First-principles data

* gas-phase dissociation AsHPh → AsH + Ph: CCSD(T)//ωB97X-D3(BJ) (remark: not checked against measurements) bond dissociation energy at 0 K 3.04 eV
* Al(SH)2⁻(g) → Al(SH)(g) + SH⁻(g): ωB97M-V//ωB97X-D3(BJ) (remark: not checked against measurements) dissociation energy at 0 K 1.93 eV
* OH-terminated amorphous SiO2 (4.1 OH nm⁻²), reaction [C2H3O2]* + CoCp2 → C5H5* + [C2H3O2]Co(C5H5) (CoCp2 = bis(cyclopentadienyl)cobalt) at a full inhibitor layer of acetic acid (bound by AcOH + OH* → C2H3O2* + H2O; 3.4 per nm²), less one molecule per cell,, in-plane cell area 1.45 nm²: optB88-vdW//r2SCAN+rVV10 (remark: not checked against measurements; a higher saddle may lie on the way; from a constrained structure, not a true saddle; one patch of a glass that a learned potential made; the slab has a lower form) transition-state energy (relative to the separated reactants) 1.18 eV, activation barrier (from the adsorbed state) 2.02 eV
* O1 Zn1, gallium substitutional on zinc paired with a zinc vacancy, charge 0, spin 1/2, about C1 symmetry, nucleus: O with 4 Zn at 1.96 to 1.99 Å, 3.01 Å from the atom with the most spin, the lower in isotropic coupling's size of 2 such: PBEsol on HSE06 geometries isotropic ¹⁷O hyperfine coupling a -1.13 MHz, axial ¹⁷O hyperfine coupling b (A∥ = a + 2b) -6.52 MHz, quadrupole coupling eQVzz/h of ¹⁷O -0.55 MHz, net spin on the atom (in its Voronoi cell) 0.038 electrons